We ran r2SCAN meta-GGA on a neutral vacancy on the Mn sublattice (V_Mn) in MnKCl3 [P-1] (calculated in a cell of 30 atoms) and found that its net magnetic moment of the simulation cell (spin only) is 3 Bohr magnetons and its highest spin magnetic moment among all atomic sites is 4.406 Bohr magnetons.
When neutral antisite Cu on the Mn sublattice (Cu_Mn) in Cu2MnO5 [C2/m] (relative to the pure elements, supercell of 32 atoms) is calculated with r2SCAN meta-GGA, the formation enthalpy is 6.00 eV.
We ran r2SCAN+D4 on the (100) Be2CaN2 surface [I4/mcm] (d_slab = 11.1 Å) and found that its electron affinity (EA) is 2.75 eV.
When Zn substituting for Al in SrTaIr2Al [I-4m2] (1 in 5) is calculated with HSE06 hybrid DFT, the DOS near EF (about ±0.4 eV) is 0.509 states/eV per atom.
We ran HSE06 hybrid DFT on Hf replacing Ta (Hf_Ta) in Cu4PdTa [F-43m] (1 of 4 replaced) (remark: doubtful: the average over energy may be far from the value at the Fermi level itself, and can even change the other way) and found that its DOS near EF (about ±0.4 eV) is 0.355 states/eV per atom.
We ran r2SCAN meta-GGA on the (110) Mn4TaHf3 surface [P4/mmm] (d_slab = 8.7 Å) (remark: doubtful) and found that its electron work function is 4.39 eV.
We ran r2SCAN meta-GGA on a (010) surface slab of YBa2S3 (thickness: approx. 13 Å, indexing: ordered cell) and found that its electron work function is 2.32 eV.
We ran rVV10 on a sheet of PdGeSe4 [P2/m] (1 layer) and found that its average distance from each atom to its closest neighbor is 2.557 Å, its vertical distance between the top and bottom atoms is 2.973 Å, its cell length a is 3.697 Å and its lattice constant b is 6.390 Å.
We ran HSE06 hybrid DFT on the (010) OsK2Cs2O4 surface [C2/m] (d_slab = 9.6 Å) and found that its VBM depth below vacuum is 3.19 eV.
We ran MACE-MPA-0 (machine-learned potential) on Rh replacing Nb (Rh_Nb) in cubic perovskite NbBaO3 (1 of 7 replaced) and found that its substitutional energy is 3.98 eV.
We ran OFR2 on Ta2Co3Si [P63/mmc] and found that its DOS near EF (about ±0.4 eV) is 1.004 states/eV per atom.
When a neutral vacancy on the Sn sublattice (V_Sn) in SnPd5Si [P4/mmm] (calculated in a cell of 28 atoms) is calculated with r2SCAN+rVV10, the DOS near EF (about ±0.4 eV) is 0.356 states/eV per atom.